Computed values

compound	space group	system	method	remark	result
FeTlAl	I4mm, No. 107	-	r²SCAN	-	density of states within about 0.2 eV of the Fermi level 0.428 states/eV per atom; mean Fermi velocity 5.949 10⁵ m/s; spin polarisation near the Fermi level -10.27 %; largest spin moment on one atom 2.514 μB
Sc₃PtCu₂	P4/mmm, No. 123	-	r²SCAN	-	energy of formation -0.64 eV/atom
MnP-type NiGe	-	(001) biaxial strain, ε = -1%	r²SCAN	doubtful	energy relative to the unstrained cell 2.415 meV/atom
Fe4GaAlN2	P-6m2	-	RPA@PBEsol	doubtful: it includes the strain energy of another functional's geometry	energy of formation 0.02 eV/atom